DFT results

* Cu<sub>2</sub>Mg<sub>2</sub>Ba<sub>3</sub>As<sub>4</sub> in P-3m1, No. 164: r²SCAN harmonic mean of the directional hole effective masses 0.169 m_0, median optical excitation energy 3.527 eV
* Ti<sub>2</sub>Al<sub>2</sub>O<sub>7</sub> in C2/m, No. 12: mBJ harmonic mean of the directional hole effective masses 1.721 m_0
* Be<sub>4</sub>Mg<sub>3</sub>STe<sub>6</sub> in R3m, No. 160: r²SCAN harmonic mean of the directional hole effective masses 0.511 m_0
* ZrSrN<sub>2</sub> in I-42d, No. 122, at 1.5 GPa: LAK harmonic mean of the directional hole effective masses 1.180 m_0